As1 Cs8 I2 P1 (C2/m, monoclinic) by PET-OMat-S (machine-learned potential) -> shear modulus (Hill average) 2.25 GPa, Young's modulus (Hill average) 6.02 GPa, highest zone-centre vibration of the computed cell 160.9 cm⁻¹, energy of mixing from Cs4AsI and Cs4PI in the R-3m structure 0.258 meV/atom, Poisson's ratio (Hill average) 0.335, longitudinal speed of sound in a polycrystal 1.669 km/s
ordered Hf0.5Ti1.5Ga (P-3m1, trigonal) by MACE-MPA-0 (machine-learned potential) -> shear modulus (Hill average) 74.40 GPa, Young's modulus (Hill average) 187.2 GPa, elastic constant C11 239.2 GPa, elastic constant C12 104.0 GPa, elastic constant C13 63.86 GPa, elastic constant C33 226.0 GPa
ordered In0.2Ga0.8P (R3m, rhombohedral) by PET-MAD-S 1.6+D3(BJ) (machine-learned potential) -> shear modulus (Hill average) 45.06 GPa, Young's modulus (Hill average) 113.2 GPa, elastic constant C11 144.9 GPa, elastic constant C12 46.81 GPa, elastic constant C13 37.79 GPa, elastic constant C33 164.0 GPa
Ra1 Se2 Sr1 (R-3m, rhombohedral) by PBEsol -> shear modulus (Hill average) 23.62 GPa, Young's modulus (Hill average) 59.39 GPa, elastic constant C11 68.78 GPa, elastic constant C12 22.02 GPa, elastic constant C13 30.01 GPa
Ba2 I6 Rb1 Tl1 (R3, rhombohedral) by PBEsol -> shear modulus (Hill average) 2.67 GPa, Young's modulus (Hill average) 7.49 GPa, elastic constant C11 18.93 GPa, elastic constant C12 13.97 GPa, elastic constant C13 10.87 GPa
Fr1 H3 K1 Rb1 (C2/m, monoclinic) by PBEsol -> shear modulus (Hill average) 8.86 GPa, Young's modulus (Hill average) 21.29 GPa, highest zone-centre vibration of the computed cell 736.7 cm⁻¹, energy of mixing from FrK2H3 and FrRb2H3 in the P-3m1 structure 2.343 meV/atom, Poisson's ratio (Hill average) 0.202, longitudinal speed of sound in a polycrystal 2.551 km/s
Ga2 Mg1 S1 Se2 Te1 (P1, triclinic) by PBEsol -> shear modulus (Hill average) 17.90 GPa, Young's modulus (Hill average) 45.71 GPa, highest zone-centre vibration of the computed cell 330.0 cm⁻¹, energy of mixing from MgGa2Se3Te and MgGa2S3Te in the P1 structure 3.075 meV/atom, Poisson's ratio (Hill average) 0.277, longitudinal speed of sound in a polycrystal 3.623 km/s
CsRbLi2ZrSe4 (P2) by PET-OMAD-S+D3(BJ) (machine-learned potential) -> shear modulus (Hill average) 14.66 GPa, Young's modulus (Hill average) 36.08 GPa, Poisson's ratio (Hill average) 0.231, longitudinal speed of sound in a polycrystal 3.129 km/s, transverse speed of sound in a polycrystal 1.851 km/s, elastic Debye temperature 202.1 K